{"formula": "BaTiO3", "sg": "C2/c", "case": "(010) surface, 10.8 Å film", "xc": "DFT-r2SCAN", "CBM depth below vacuum [eV]": 1.5, "expt.": "BaTiO3 (P4mm): electron affinity = 3.82 eV"}
{"formula": "Bi2Si3O9", "sg": "P63/m, hexagonal", "case": "tungsten at the silicon position (W_Si), 1 in every 6 substituted", "xc": "r2SCAN+rVV10", "total magnetic moment per cell [μ_B]": 2, "largest on-site spin moment [μ_B]": 0.917}
{"formula": "Cd3ZnS3Te", "sg": "P1", "case": "Ag substituting for Cd (site 2 of 6), 1 in 12", "xc": "DFT-PBEsol", "remark": "doubtful", "substitutional energy [eV]": 1.1}
{"formula": "Rb2AlInBi2H2", "sg": "Pm", "xc": "PBEsol0", "computed bandgap [eV]": 1.2}
{"formula": "MgPt6Bi", "sg": "P4/mmm", "case": "neutral Mg vacancy, 32-atom cell", "xc": "DFT-HSE06", "mean density of states in a window of roughly ±0.4 eV centred on EF [states/eV per atom]": 0.461}
{"formula": "BaPd6Si4", "sg": "P-6m2", "case": "neutral Si vacancy (9-fold site), 33-atom cell, from the pure elements", "xc": "MACE-MPA-0 (machine-learned potential)", "formation energy E_f [eV]": 2.3}
{"formula": "RbNa2NiO2", "sg": "I4/mmm, tetragonal", "case": "(100)-oriented surface, 9.3 Å thick film", "xc": "DFT-r2SCAN", "CBM depth below vacuum [eV]": 1.5}
{"formula": "Zr3CoAl3Sn2", "sg": "P-62m, hexagonal", "case": "(10-10)-oriented surface, 18.1 Å thick film", "xc": "r2SCAN+rVV10", "total magnetic moment per atom [μB per atom]": 0.1}